[DD-RSH-CAM] cubic La2O3 (Ia-3), interstitial fluorine (F_i) (remark: the guest may have taken a host atom's site): nearest-neighbour distance dNN of F (neighbour: La), charge +1 = 2.50 Å